{"formula": "monoclinic HfO2", "case": "H in an interstitial position paired with a Sr dopant on a Hf site (H_i–Sr_Hf), N↑ − N↓ equivalent to 1 μB at q = 0 and 0 μB at q = -1", "xc": "DD-r2SCAN", "remark": "one charge is never the lowest (negative U); from an extrapolated curve; such values missed their lab check", "relaxation energy (charge 0, from the geometry of charge -1) [eV]": 1.37, "Huang Rhys factor (charge 0, from the geometry of charge -1)": 42}
{"formula": "underdense amorphous InGaZnO4 of density 4.75 g/cm³", "case": "In atom (with a share of the trapped electrons; neighbours O at 2.14, 2.18, 2.19 and 2.19 Å; nearest metal Ga at 2.64 Å; 2.55 Å from the defect) at an O vacancy holding one H (charge -1; as H on metal; the missing O was bonded to 1 In, 1 Ga and 2 Zn; nearest metals Zn at 1.7 Å, Ga at 2.0 Å, Zn at 2.3 Å, In at 2.5 Å and Zn at 3.2 Å)", "xc": "LAK on r2SCAN geometries", "remark": "such values missed their lab check, which had only other elements; a learned potential made the glass; it may ionize in a larger cell; metals trap two of the electrons, and in HSE06 such forms are almost never as stable as charge +1", "quadrupole coupling C_Q of ¹¹⁵In [MHz]": -238, "field-gradient asymmetry η": 0.50}
{"formula": "β-Si3N4(0001) with 6.0 NH2 and 6.0 NH per nm²", "case": "reaction N-SiH(NMe2)2* + NH3 → N-SiH(NH2)(NMe2)* + HNMe2 (co-reactant's ligand exchange; following N-H* + SiH(NMe2)3 → N-SiH(NMe2)2* + HNMe2; the grafted Si is bonded to one NH of the surface), 1.50 nm² cell", "xc": "rev-vdW-DF2//r2SCAN+rVV10", "remark": "r2SCAN+rVV10 missed its lab check on barriers", "activation barrier (from the adsorbed state) [eV]": 1.61, "transition-state energy (relative to the separated reactants) [eV]": 1.25, "reverse barrier (from the adsorbed products) [eV]": 1.42}
{"formula": "NiSi", "sg": "Pnma", "case": "Si vacancy", "xc": "RPBE + dilute-defect thermodynamics with r2SCAN vibrations", "remark": "the same calculation in r2SCAN missed its lab check on diffusion in compounds", "log10 of the equilibrium concentration per lattice site at 400 °C (stoichiometric crystal)": -9.9, "log10 of the equilibrium concentration per lattice site at 400 °C (0.2 at.% excess Ni)": -5.2, "log10 of the equilibrium concentration per lattice site at 400 °C (0.2 at.% excess Si)": -15.2}
{"formula": "ZnF* + H* → Zn* + HF* on the Ir(111) surface", "xc": "harmonic transition-state theory on RPBE//rev-vdW-DF2", "remark": "the saddle is only one stage's, and another may be higher; DFT didn't follow the whole path", "log10 of the forward rate constant in s⁻¹ (200 °C, per site at unit coverages)": 2.8, "log10 of the forward rate constant in s⁻¹ (300 °C, per site at unit coverages)": 4.4, "log10 of the forward rate constant in s⁻¹ (400 °C, per site at unit coverages)": 5.5, "log10 of the backward rate constant in s⁻¹ (300 °C, per site at unit coverages)": 11.3}
{"formula": "amorphous In-Ga-Zn-O (In:Ga:Zn = 4:1:1)", "case": "In atom (neighbours O at 2.14, 2.18, 2.18, 2.24 and 2.36 Å; H at 1.89 Å; nearest metal Zn at 3.14 Å; 1.89 Å from the defect) at interstitial H (charge -1; as H on metal; nearest metals In at 1.9 Å, Zn at 2.0 Å, In at 2.0 Å, Ga at 3.2 Å and In at 3.5 Å)", "xc": "DFT-r2SCAN", "remark": "such values missed their lab check, which had only other elements; a learned potential made the glass; usually not the lowest form at this charge", "quadrupole coupling C_Q of ¹¹⁵In [MHz]": -183, "field-gradient asymmetry η": 0.84}
{"formula": "bare Mo(110) versus AlN(0001), with NH2 on three in four of the top Al atoms and NH3 on the rest", "case": "initial uptake of MoO2Cl2 after the inhibitor acetylacetone (enol) (100 Pa; a full layer wherever it stays), P_prec = 10 Pa", "xc": "transition-state theory on rev-vdW-DF2//r2SCAN+rVV10 (no better than guessing on published processes)", "remark": "this method missed its lab check on sticking probabilities; first steps on ideal surfaces, not a film's selectivity; the limits are for a further step that takes 1 s or no time; this approach missed its lab check on selectivity; uptake on AlN is rough; uptake on Mo(110) is rough", "lower limit of log10 of the uptake rate on Mo(110) over that on AlN (250 °C)": -3.2, "lower limit of log10 of the uptake rate on Mo(110) over that on AlN (400 °C)": -2.5, "lower limit of log10 of the uptake rate on Mo(110) over that on AlN (550 °C)": -4.1, "upper limit of log10 of the uptake rate on Mo(110) over that on AlN (250 °C)": -0.1, "upper limit of log10 of the uptake rate on Mo(110) over that on AlN (400 °C)": -0.1, "upper limit of log10 of the uptake rate on Mo(110) over that on AlN (550 °C)": 0.4}
{"formula": "β-Ga2O3", "sg": "C2/m", "case": "Mg on Ga's site, charge +1, spin 1, on the Ga site with 6 O at a mean 2.00 Å, about C1 symmetry, nucleus: Ga with 4 O at 1.81 to 1.90 Å, 4.58 Å from the atom with the most spin", "xc": "r2SCAN on HSE06 geometries", "remark": "the isotropic part lacks core polarization; in a test radical the isotropic part was over 25% off the all-electron value", "isotropic ⁶⁹Ga hyperfine coupling a [MHz]": -29.6, "axial ⁶⁹Ga hyperfine coupling b (A∥ = a + 2b) [MHz]": -0.48}
{"formula": "MoCl5 adsorbed at the bare (100) facet of TiN", "case": "associative (non-dissociative) adsorption at 0.86 nm⁻²", "xc": "r2SCAN+rVV10", "shortest bond from adsorbate Cl to surface Ti [Å]": 2.43, "shortest bond from adsorbate Mo to surface N [Å]": 2.24, "largest change in Mo-Cl bond length on adsorption [Å]": 0.224}
{"formula": "Al", "sg": "Fm-3m, #225", "case": "interstitial F (F_i) diffusion, p(F2) = 1 bar, dilute-solution approximation, compound formation neglected", "xc": "RPBE + harmonic transition-state theory on rescaled r2SCAN geometries and vibrations", "remark": "not checked against measurements; beyond the dilute limit, so only a formal value", "log10 of the permeability in atoms/(m s) (100 °C)": 35.3, "log10 of the permeability in atoms/(m s) (400 °C)": 27.8, "log10 of the permeability in atoms/(m s) (800 °C)": 24.4}
{"formula": "adsorbate-free Ge(001)-(2×1) strained biaxially by −3.0% in the surface plane", "case": "reaction SiH2Cl2(g) → SiHCl2* + H* (dissociative adsorption) at the two atoms of one dimer (bare Ge and bare Ge), surface supercell of 2.41 nm²", "xc": "transition-state theory on RPBE//r2SCAN+rVV10", "remark": "r2SCAN+rVV10 missed its lab check on barriers", "log10 of the rate of crossing the barrier in s⁻¹ (from the gas at 1 Torr, per free site, 300 °C)": -6.7, "log10 of the rate of crossing the barrier in s⁻¹ (from the gas at 1 Torr, per free site, 400 °C)": -5.5, "log10 of the rate of crossing the barrier in s⁻¹ (from the gas at 1 Torr, per free site, 500 °C)": -4.5}
{"formula": "CH3CH adsorbed on the Ru (10-11) facet", "xc": "rev-vdW-DF2", "remark": "this method missed its lab check; some starts fell apart, so it may be short-lived", "formation energy (against CH4(g) and H2(g)) [eV]": 0.69}
{"formula": "gas-phase dissociation Ti(NMe2)(OH)2 → Ti(OH)2 + NMe2", "xc": "B2GP-PLYP-D3(BJ)//ωB97X-D3(BJ)", "remark": "not checked against measurements", "bond dissociation energy at 0 K [eV]": 3.54}
{"formula": "isolated system of one neutral zirconium atom and one neutral rhenium atom", "case": "lowest-energy electronic solution found, vs. two non-interacting atoms", "xc": "scalar-relativistic ωB97M-V", "remark": "not checked against measurements; lacks spin-orbit coupling, which matters here", "interaction energy (1.1 Å apart) [eV]": 132.1, "interaction energy (1.2 Å apart) [eV]": 78.97, "interaction energy (1.3 Å apart) [eV]": 46.15, "interaction energy (1.4 Å apart) [eV]": 25.79, "interaction energy (1.5 Å apart) [eV]": 13.33, "interaction energy (1.6 Å apart) [eV]": 5.961}
{"formula": "Os on Mo's site in free-standing monolayer 2H-MoS2", "xc": "r2SCAN+rVV10 with spin–orbit coupling", "remark": "such values missed their lab check", "transition level above valence band (+2/+1) [eV]": -0.07, "transition level below conduction band (+2/+1) [eV]": 1.80, "transition level relative to the vacuum level (+2/+1) [eV]": -6.19, "transition level above valence band (+1/0) [eV]": 0.78, "transition level below conduction band (+1/0) [eV]": 0.95, "transition level relative to the vacuum level (+1/0) [eV]": -5.34}
{"formula": "In-doped wurtzite Al0.67Sc0.33N with In on 2.08% of cation sites", "case": "0 GPa, Al31Sc16InN48 quasirandom supercell, single configuration", "xc": "DFT (LDA)", "remark": "the same calculation in HSE06 missed its lab check", "computed band gap (counting any defect levels) [eV]": 3.23}
{"formula": "AlCl3 on the clean (001) surface of tetragonal β-Mo2N-type W2N", "case": "associative (non-dissociative) adsorption at 0.68 nm⁻²", "xc": "r2SCAN+rVV10", "remark": "this method missed its lab check; the surface is metastable, as it has a lower form; at best metastable, as a reacted form is lower in r2SCAN+rVV10", "adsorption energy (against half a free Al2Cl6 molecule) [eV]": -3.06}
{"formula": "Ti substituting for Si at the asymmetric 82° grain boundary (-1 3 -2)/(-1 0 1) in C54 TiSi2", "case": "lowest arrangement found, 4.97 antisite atoms per nm², with a the shortest axis and c the longest", "xc": "LAK + Landauer transport", "remark": "the same calculation in r2SCAN missed its lab check on pure metals' clean boundaries; a lower structure may exist; without spin, though a magnetic state lies lower", "specific resistance [fΩ m²]": 2.27, "mean electron reflection probability (incident from the (-1 3 -2) grain) [%]": 58.8, "mean electron reflection probability (incident from the (-1 0 1) grain) [%]": 59.7, "Landauer conductance per area [×10¹⁵ S/m²]": 0.2613}
{"formula": "ZnO", "case": "Li dopant on a Zn site (Li_Zn), defect charge -1, conc. 1E20 cm-3, w/o free-carrier scattering, directional avg.", "xc": "r2SCAN + T-matrix and Boltzmann transport", "remark": "this method missed its lab check on dopants that give free carriers; the defect's scattering is probably a little low", "lattice thermal conductivity at 300 K (free paths limited by boundaries to 20 nm) [W/(m K)]": 9.61, "lattice thermal conductivity at 300 K (free paths limited by boundaries to 100 nm) [W/(m K)]": 18.1, "lattice thermal conductivity at 300 K (free paths limited by boundaries to 1000 nm) [W/(m K)]": 29.4}
{"formula": "Al/Rh-terminated RhAl(110): AlH3(N(CH3)3)* -> AlH3* + N(CH3)3*", "xc": "rev-vdW-DF2", "remark": "this method puts whole depositions too far uphill", "reaction energy (each species adsorbed separately) [eV]": 0.31}
{"formula": "Si", "sg": "Fd-3m, #227", "case": "tensile loading in the [100] direction, uniaxial stress state", "xc": "RPBE", "remark": "not checked against measurements", "engineering tensile strain at the peak stress [%]": 27.5}
{"formula": "isolated system of one neutral bromine atom and one neutral indium atom", "case": "lowest-energy electronic solution found, vs. two non-interacting atoms", "xc": "scalar-relativistic CCSD(T)", "remark": "not checked against measurements", "interaction energy (1.6 Å apart) [eV]": 13.68, "interaction energy (1.8 Å apart) [eV]": 3.594, "interaction energy (2 Å apart) [eV]": -1.109, "interaction energy (2.2 Å apart) [eV]": -3.167}
{"formula": "amorphous In-Ga-Zn-O (In:Ga:Zn = 1:3:6)", "case": "O atom (neighbours Zn at 1.82 Å (which has 4 O), Ga at 1.82 Å (4 O), Zn at 1.94 Å (4 O); 3.88 Å from the defect) at an O vacancy holding one H (charge -1; as H on metal; the missing O was bonded to 1 In, 2 Ga and 1 Zn; nearest metals Ga at 1.7 Å, Ga at 1.7 Å, Zn at 1.9 Å, In at 2.6 Å and Ga at 3.2 Å)", "xc": "DFT-r2SCAN", "remark": "not checked against measurements; a learned potential made the glass; metals trap two of the electrons, and in HSE06 such forms are almost never as stable as charge +1; without the cell's charged background, about 0.2 eV higher per unit of positive charge; with the core hole its sign may differ", "initial-state O 1s binding-energy shift (relative to its element's mean in the defect-free film) [eV]": -0.56, "initial-state O 1s binding-energy shift (relative to the same atom without the defect) [eV]": -0.45}
{"formula": "gaseous MoCp2Me⁻", "case": "singlet, anion of: bis(cyclopentadienyl)(methyl)molybdenum", "xc": "ωB97X-D3(BJ)", "Hirshfeld charge on the Mo atom [e]": 0.35, "Hirshfeld charge on each cyclopentadienyl ligand [e]": -0.51, "Hirshfeld charge on the methyl ligand [e]": -0.34}